| compound | case | method | remark | length of the shortest ruthenium–ruthenium bond [angstrom] | largest bond length d(Ru–Ru) [angstrom] | length of the Ru-O bond to the adsorbed species [angstrom] |
|---|---|---|---|---|---|---|
| clean Ru(0001) surface | surface Ru atom (bonded to 9 Ru, and to O of the adsorbate; level with the adsorbate-free surface's top heavy atom) beside reacted MoOCl4 (split into ClMoO (on Ru) and 3 × Cl (on Ru)), areal coverage of 0.99 per square nanometer | r2SCAN+rVV10 | other products may be lower | 2.56 | 2.87 | 2.07 |